Calculated properties

compound & symmetry & case & method & remark & result \\
\hline
Cs$_{2}$PoAt$_{6}$ & #225 & Al-for-Po substitution, 1 of 4 replaced & PBEsol & - & substitution energy -0.6 eV \\
AuAg4Sn & Amm2 & - & PBEsol & without LO-TO splitting & highest Γ-point phonon frequency 164 cm-1 \\